Simulation summary

LaO2 [P-1]
functional: r²SCAN
a: 3.950 angstrom
unit-cell parameter b: 6.022 angstrom
lattice constant c: 6.982 angstrom
theoretical density: 5.827 g/cm³
avg. NN distance rNN: 2.157 angstrom
min. internuclear distance: 1.369 angstrom

KCN6O2 [P-1], P substituting for C, 1 in 4
functional: HSE06
a: 5.275 angstrom
unit-cell parameter b: 7.155 angstrom
lattice constant c: 8.619 angstrom
mean dopant-site bond length (CN = 3): 1.759 angstrom
relative change in volume per atom: 3.568 %

Co3RuLa2 [P6_3/mmc], iridium dopant on a ruthenium site (IrRu), substitution level 1/6
functional: r²SCAN
a: 5.189 angstrom
lattice constant c: 8.506 angstrom
mean dopant-site bond length (CN = 6): 2.579 angstrom
relative change in volume per atom: 0.029 %

TeSe2O6 [P2_1/c]
functional: r²SCAN
a: 4.924 angstrom
unit-cell parameter b: 8.906 angstrom
lattice constant c: 7.116 angstrom
theoretical density: 4.300 g/cm³
avg. NN distance rNN: 1.764 angstrom
β (conventional cell): 109.2 °

Ge2Si3C2 [Cm]
functional: r²SCAN
a: 5.971 angstrom
unit-cell parameter b: 3.447 angstrom
lattice constant c: 20.50 angstrom

Ba2OTe [P4/nmm], antimony dopant on a tellurium site (SbTe), doped with 25% antimony
functional: r²SCAN
a: 5.106 angstrom
lattice constant c: 9.967 angstrom
mean dopant-site bond length (CN = 14): 3.871 angstrom
relative change in volume per atom: 0.518 %

AlZn3Sr2 [P-6m2]
functional: r²SCAN
a: 4.542 angstrom
lattice constant c: 8.573 angstrom
theoretical density: 4.319 g/cm³
avg. NN distance rNN: 2.870 angstrom
average nearest-neighbor distance around Zn (CN = 3): 2.622 angstrom

ordered SnPtS3.5Se0.5 [Pm]
functional: r²SCAN+D3(BJ)
a: 6.247 angstrom
unit-cell parameter b: 3.627 angstrom
lattice constant c: 11.25 angstrom

Ge5Si2C [Pm], aluminum dopant on a germanium site (AlGe) (site 4 of 5), doped with 2.5% aluminum
functional: r²SCAN
a: 6.533 angstrom
unit-cell parameter b: 3.781 angstrom
lattice constant c: 6.599 angstrom
mean dopant-site bond length (CN = 4): 2.402 angstrom
relative change in volume per atom: 0.131 %

In2PtY6 [P-62m], germanium dopant on an indium site (GeIn), substitution level 1/6
functional: r²SCAN
a: 8.574 angstrom
lattice constant c: 3.915 angstrom
mean dopant-site bond length (CN = 9): 3.171 angstrom
relative change in volume per atom: -1.958 %

AlRhRuSi [F-43m]
functional: r²SCAN
a: 5.881 angstrom

Mn8N [Fm-3m]
functional: PBEsol
remark: doubtful
a: 7.134 angstrom
theoretical density: 8.297 g/cm³
avg. NN distance rNN: 2.012 angstrom
min. internuclear distance: 1.866 angstrom